Calculated properties

r2SCAN with semicore states predicts that an O atom (bonded to 1 Ga and 3 Zn at 1.86 to 2.11 Å) in amorphous Ga-Zn oxide (Ga:Zn = 2:1) (defect-free, quenched sample 5) (remark: such values missed their lab check; a learned potential made the glass) has a C_Q(¹⁷O) of -2.23 MHz.

LAK on r2SCAN geometries predicts that an O atom (bonded to 2 In and 1 Ga; 3.65 Å from the defect) at an O vacancy holding two H (charge +2; as one H on metal and a hydroxyl; the missing O was bonded to 2 In and 1 Ga; nearest metals Ga at 1.8 Å, In at 2.3 Å, In at 2.9 Å, In at 3.7 Å and Ga at 3.7 Å) in non-crystalline In-Ga oxide of metal composition In:Ga = 1:1 (remark: such values missed their lab check; a learned potential made the glass) has a C_Q(¹⁷O) of 4.74 MHz.

DFT (r2SCAN) predicts that an O atom (of a hydroxyl; neighbours Ga at 1.90 Å (which has 4 O), In at 2.24 Å (6 O), In at 2.57 Å (4 O); H at 0.989 Å; 0.99 Å from the defect) at interstitial H (charge -1; as a hydroxyl; nearest metals Ga at 2.4 Å, Ga at 2.8 Å, Zn at 2.8 Å, In at 2.9 Å and In at 3.1 Å) in amorphous indium gallium zinc oxide with an atomic ratio of In:Ga:Zn = 2:3:1 (remark: such values missed their lab check; a learned potential made the glass; it may ionize in a larger cell; metals trap two of the electrons, and in HSE06 such forms are almost never as stable as charge +1; includes a lasting rearrangement of the glass) has a C_Q(¹⁷O) of 5.59 MHz and a quadrupolar asymmetry of 0.77.

HSE06 on r2SCAN geometries gives an O atom (bonded to 3 Ga; 3.60 Å from the defect) at interstitial H (charge +1; as a hydroxyl; nearest metals Ga at 2.3 Å, In at 2.6 Å, Ga at 2.7 Å, In at 2.9 Å and In at 2.9 Å) in non-crystalline In-Ga oxide of metal composition In:Ga = 1:5 (remark: such values missed their lab check; a learned potential made the glass) a C_Q(¹⁷O) of 6.32 MHz.

DFT (r2SCAN) gives an O atom (bonded to 1 In and 2 Ga; 3.92 Å from the defect) at interstitial H (charge +1; as a hydroxyl; nearest metals In at 2.4 Å, In at 2.4 Å, In at 3.0 Å, Ga at 3.1 Å and Ga at 3.1 Å) in non-crystalline In-Ga oxide of metal composition In:Ga = 2:1 (remark: such values missed their lab check; a learned potential made the glass) a C_Q(¹⁷O) of 4.34 MHz and a quadrupolar asymmetry of 0.31.

DFT (r2SCAN) predicts that an O atom (bonded to 3 Ga; 3.36 Å from the defect) at interstitial H (charge -1; as H on metal; nearest metals Ga at 1.7 Å, Ga at 1.9 Å, In at 3.3 Å, Ga at 3.4 Å and Ga at 3.4 Å) in non-crystalline In-Ga oxide of metal composition In:Ga = 1:2 (remark: such values missed their lab check; a learned potential made the glass; usually not the lowest form at this charge) has a C_Q(¹⁷O) of 6.79 MHz and a quadrupolar asymmetry of 0.25.

LAK on r2SCAN geometries predicts that an O atom (bonded to 1 In and 2 Ga; 3.80 Å from the defect) at an O vacancy holding one H (charge +1; as H on metal; the missing O was bonded to 1 In, 1 Ga and 1 Zn; nearest metals Ga at 1.9 Å, In at 2.1 Å, Zn at 2.2 Å, Ga at 3.5 Å and Zn at 3.6 Å) in amorphous indium gallium zinc oxide with an atomic ratio of In:Ga:Zn = 1:4:1 (remark: such values missed their lab check; a learned potential made the glass) has a C_Q(¹⁷O) of 4.35 MHz.

LAK on r2SCAN geometries predicts that an O atom (bonded to 2 Ga and 1 Zn at 1.78 to 1.89 Å) in amorphous In-Ga-Zn oxide (In:Ga:Zn = 1:2:1) (defect-free, quenched sample 7) (remark: such values missed their lab check; a learned potential made the glass) has a C_Q(¹⁷O) of 4.39 MHz.

HSE06 on r2SCAN geometries predicts that an O atom (bonded to 2 In and 2 Ga; 3.27 Å from the defect) at interstitial H (charge -1; as a hydroxyl; nearest metals Ga at 2.3 Å, Zn at 2.6 Å, In at 2.7 Å, Ga at 2.7 Å and Ga at 3.0 Å) in amorphous indium gallium zinc oxide with an atomic ratio of In:Ga:Zn = 3:2:1 (remark: such values missed their lab check; a learned potential made the glass; it may ionize in a larger cell; metals trap two of the electrons, and in HSE06 such forms are almost never as stable as charge +1) has a C_Q(¹⁷O) of 2.95 MHz.

r2SCAN with semicore states predicts that an O atom (bonded to 2 In and 2 Ga at 1.94 to 2.36 Å) in non-crystalline In-Ga oxide of metal composition In:Ga = 3:1 (undefected host, quenched structure no. 8) (remark: such values missed their lab check; a learned potential made the glass) has a C_Q(¹⁷O) of -4.11 MHz.

HSE06 on r2SCAN geometries gives an O atom (bonded to 2 In and 1 Ga; to 3 In and 1 Ga without the defect; 2.47 Å from the defect) at an O vacancy holding one H (charge -1; as H on metal; the missing O was bonded to 1 In and 2 Ga; nearest metals Ga at 1.6 Å, In at 1.7 Å, Ga at 2.1 Å, In at 3.5 Å and In at 3.6 Å) in amorphous indium gallium zinc oxide with an atomic ratio of In:Ga:Zn = 4:1:1 (remark: such values missed their lab check; a learned potential made the glass; it may ionize in a larger cell; metals trap two of the electrons, and in HSE06 such forms are almost never as stable as charge +1) a C_Q(¹⁷O) of 3.96 MHz.

HSE06 on r2SCAN geometries gives an O atom (bonded to 1 In and 4 Zn; 2.98 Å from the defect) at an O vacancy with one H 2.6 Å away (charge -1; as H on metal; the missing O was bonded to 3 In and 1 Zn; the metals nearest to the vacant site are In at 1.8 Å, Zn at 2.3 Å, In at 2.3 Å, In at 2.6 Å and Zn at 2.8 Å) in amorphous indium gallium zinc oxide with an atomic ratio of In:Ga:Zn = 2:1:3 (remark: such values missed their lab check; a learned potential made the glass; it may ionize in a larger cell; metals trap two of the electrons, and in HSE06 such forms are almost never as stable as charge +1) a C_Q(¹⁷O) of -1.34 MHz.

LAK on r2SCAN geometries predicts that an O atom (bonded to 2 Ga and 1 Zn at 1.81 to 1.97 Å) in amorphous Ga-Zn oxide (Ga:Zn = 1:2) (defect-free, quenched sample 3) (remark: such values missed their lab check; a learned potential made the glass; the sign means little, as η is near 1) has a C_Q(¹⁷O) of -4.84 MHz.

DFT (r2SCAN) gives an O atom (bonded to 2 In and 2 Ga; 3.68 Å from the defect) at an O vacancy with one H 3.5 Å away (charge -1; as H on metal; the missing O was bonded to 3 In and 1 Zn; the metals nearest to the vacant site are In at 1.9 Å, In at 2.2 Å, In at 2.2 Å, In at 2.4 Å and Zn at 2.9 Å) in amorphous In-Ga-Zn oxide (In:Ga:Zn = 4:2:3) (remark: such values missed their lab check; a learned potential made the glass; it may ionize in a larger cell; metals trap two of the electrons, and in HSE06 such forms are almost never as stable as charge +1) a C_Q(¹⁷O) of 1.71 MHz and a quadrupolar asymmetry of 0.16.

r2SCAN with semicore states gives an O atom (bonded to 3 In at 2.02 to 2.11 Å) in amorphous indium gallium zinc oxide with an atomic ratio of In:Ga:Zn = 3:1:1 (undefected host, quenched structure no. 7) (remark: such values missed their lab check; a learned potential made the glass) a C_Q(¹⁷O) of 5.01 MHz.

DFT (r2SCAN) predicts that an O atom (bonded to 2 Ga and 1 Zn; 3.96 Å from the defect) at interstitial H (charge -1; as H on metal; nearest metals Zn at 1.6 Å, Ga at 1.8 Å, Ga at 2.7 Å, Ga at 2.8 Å and Ga at 2.8 Å) in non-crystalline Ga-Zn oxide of metal composition Ga:Zn = 5:1 (remark: such values missed their lab check; a learned potential made the glass; usually not the lowest form at this charge) has a C_Q(¹⁷O) of 4.67 MHz and a quadrupolar asymmetry of 0.81.